DFT results

Task: estimate the SevenNet-0 (machine-learned potential) result for a neutral Al vacancy (site 2 of 2) in Y4Al2O9 (P21/c) (60-atom cell, from the pure elements).
Answer: formation energy 11.36 eV

Task: estimate the r²SCAN result for neutral Oᵢ in HfTa₅W₆ (C2/m) (supercell size: 24 atoms, reference: pure elements).
Answer: formation energy -3.38 eV

Task: estimate the PET-OMAD-S (machine-learned potential) result for neutral V_Mg in Mg₂ScPd₃ (P4/mmm) (supercell size: 48 atoms, reference: pure elements).
Answer: formation energy 2.17 eV

Q: What does rVV10 give for neutral B_N in CaB₂N₄H₁₆ (C2/m) (supercell size: 69 atoms, reference: pure elements)?
A: The formation energy is 0.10 eV.

Q: What does GGA-PBEsol give for neutral V_La (8-fold site) in La₃Sn₄Bi (I4/mcm) (supercell size: 32 atoms, reference: pure elements)?
A: The formation energy is 2.48 eV.

Q: What does GGA-PBEsol give for neutral Sᵢ in PbSnSSe (R3m) (supercell size: 32 atoms, reference: pure elements)?
A: The formation energy is 1.52 eV.

Task: estimate the N12 result for neutral P_As (site 3 of 3) in ordered InP₀.₂₅As₀.₇₅ (Pm) (supercell size: 32 atoms, reference: pure elements) (remark: doubtful: it includes the strain energy of another functional's geometry).
Answer: formation energy 0.02 eV

Task: estimate the HSE result for neutral Pd_Se in Ba₂PdSe (R3̄m) (supercell size: 28 atoms, reference: pure elements) (remark: doubtful: it includes the strain energy of another functional's geometry).
Answer: formation energy 3.41 eV

Task: estimate the HSE result for a neutral Ag vacancy in AgGaGeSe4 (I-4) (56-atom cell, from the pure elements) (remark: doubtful: it includes the strain energy of another functional's geometry).
Answer: formation energy 1.76 eV

Q: What does LDA give for neutral As_Al (site 5 of 6) in Al₆AsSb₅ (Cm) (supercell size: 48 atoms, reference: pure elements) (remark: doubtful: it includes the strain energy of another functional's geometry)?
A: The formation energy is 1.52 eV.

Task: estimate the vdW-DF result for neutral Ir_Sc (next to 4 Al, 4 Ir and 6 Sc) in Sc₄IrAl₃ (Pmmm) (supercell size: 32 atoms, reference: pure elements) (remark: doubtful: it includes the strain energy of another functional's geometry).
Answer: formation energy 0.41 eV

Q: What does SevenNet-0 (machine-learned potential) give for neutral V_Se (site 1 of 2) in ordered Cd₀.₇₅Zn₀.₂₅Se₀.₅Te₀.₅ (R3m) (supercell size: 32 atoms, reference: pure elements)?
A: The formation energy is 2.65 eV.

Task: estimate the WC result for neutral V_Au in Mg₄Rh₂AuCu (R3̄m) (supercell size: 32 atoms, reference: pure elements) (remark: doubtful: it includes the strain energy of another functional's geometry).
Answer: formation energy 1.55 eV

Task: estimate the r²SCAN+D3(BJ) result for a neutral Ar interstitial in antiperovskite Rb3AuO (Pm-3m) (40-atom cell, from the pure elements).
Answer: formation energy 0.70 eV

Q: What does r²SCAN give for a neutral Pb-on-Sn antisite in Pb3SnS4 (P-1) (32-atom cell, from the pure elements)?
A: The formation energy is -0.59 eV.

Task: estimate the MACE-MPA-0+D3(BJ) (machine-learned potential) result for neutral Kᵢ in potassium dichloroiodate (C2/c) (supercell size: 32 atoms, reference: pure elements).
Answer: formation energy -2.95 eV